Calculated properties

gaseous Sn(NH2)4, name: tetraamidotin | binary-encounter-Bethe (BEB) theory on G0W0 levels//ωB97X-D3(BJ) (remark: not checked against measurements) | Maxwellian electron-impact ionization rate coefficient at T_e = 2 eV: 4.9e-16 m³/s | Maxwellian electron-impact ionization rate coefficient at T_e = 3 eV: 3.7e-15 m³/s | Maxwellian electron-impact ionization rate coefficient at T_e = 5 eV: 2.2e-14 m³/s | Maxwellian electron-impact ionization rate coefficient at T_e = 10 eV: 1.1e-13 m³/s
gaseous ZrF4(SMe2), name: (dimethyl sulfide)tetrafluorozirconium | binary-encounter-Bethe (BEB) theory on G0W0 levels//ωB97X-D3(BJ) (remark: not checked against measurements) | Maxwellian electron-impact ionization rate coefficient at T_e = 2 eV: 1.7e-16 m³/s | Maxwellian electron-impact ionization rate coefficient at T_e = 3 eV: 1.8e-15 m³/s | Maxwellian electron-impact ionization rate coefficient at T_e = 5 eV: 1.5e-14 m³/s | Maxwellian electron-impact ionization rate coefficient at T_e = 10 eV: 9.7e-14 m³/s
gaseous Ru(PhEt)(cod), name: (1,5-cyclooctadiene)(ethylbenzene)ruthenium | binary-encounter-Bethe (BEB) theory on G0W0 levels//ωB97X-D3(BJ) (remark: not checked against measurements) | Maxwellian electron-impact ionization rate coefficient at T_e = 2 eV: 3.5e-15 m³/s | Maxwellian electron-impact ionization rate coefficient at T_e = 3 eV: 1.9e-14 m³/s | Maxwellian electron-impact ionization rate coefficient at T_e = 5 eV: 9.4e-14 m³/s | Maxwellian electron-impact ionization rate coefficient at T_e = 10 eV: 4.1e-13 m³/s
gaseous ReCl4, name: rhenium tetrachloride | binary-encounter-Bethe (BEB) theory on G0W0 levels//ωB97X-D3(BJ) (remark: not checked against measurements) | Maxwellian electron-impact ionization rate coefficient at T_e = 2 eV: 4.4e-16 m³/s | Maxwellian electron-impact ionization rate coefficient at T_e = 3 eV: 3.8e-15 m³/s | Maxwellian electron-impact ionization rate coefficient at T_e = 5 eV: 2.6e-14 m³/s | Maxwellian electron-impact ionization rate coefficient at T_e = 10 eV: 1.4e-13 m³/s
gaseous Sn(SiH3)4, name: tetrakis(silyl)tin | binary-encounter-Bethe (BEB) theory on G0W0 levels//ωB97X-D3(BJ) (remark: not checked against measurements) | Maxwellian electron-impact ionization rate coefficient at T_e = 2 eV: 9.3e-16 m³/s | Maxwellian electron-impact ionization rate coefficient at T_e = 3 eV: 7.1e-15 m³/s | Maxwellian electron-impact ionization rate coefficient at T_e = 5 eV: 4.3e-14 m³/s | Maxwellian electron-impact ionization rate coefficient at T_e = 10 eV: 2e-13 m³/s
gaseous MoMe2, name: dimethylmolybdenum | binary-encounter-Bethe (BEB) theory on G0W0 levels//ωB97X-D3(BJ) (remark: not checked against measurements) | Maxwellian electron-impact ionization rate coefficient at T_e = 2 eV: 1e-15 m³/s | Maxwellian electron-impact ionization rate coefficient at T_e = 3 eV: 6e-15 m³/s | Maxwellian electron-impact ionization rate coefficient at T_e = 5 eV: 3e-14 m³/s | Maxwellian electron-impact ionization rate coefficient at T_e = 10 eV: 1.2e-13 m³/s
gaseous B(SiH3)3, name: tris(silyl)borane | binary-encounter-Bethe (BEB) theory on G0W0 levels//ωB97X-D3(BJ) (remark: not checked against measurements) | Maxwellian electron-impact ionization rate coefficient at T_e = 2 eV: 4.3e-16 m³/s | Maxwellian electron-impact ionization rate coefficient at T_e = 3 eV: 3.8e-15 m³/s | Maxwellian electron-impact ionization rate coefficient at T_e = 5 eV: 2.6e-14 m³/s | Maxwellian electron-impact ionization rate coefficient at T_e = 10 eV: 1.3e-13 m³/s
gaseous WO2, name: tungsten dioxide | binary-encounter-Bethe (BEB) theory on G0W0 levels//ωB97X-D3(BJ) (remark: not checked against measurements; spin-contaminated) | Maxwellian electron-impact ionization rate coefficient at T_e = 2 eV: 3.2e-16 m³/s | Maxwellian electron-impact ionization rate coefficient at T_e = 3 eV: 2.2e-15 m³/s | Maxwellian electron-impact ionization rate coefficient at T_e = 5 eV: 1.3e-14 m³/s | Maxwellian electron-impact ionization rate coefficient at T_e = 10 eV: 6e-14 m³/s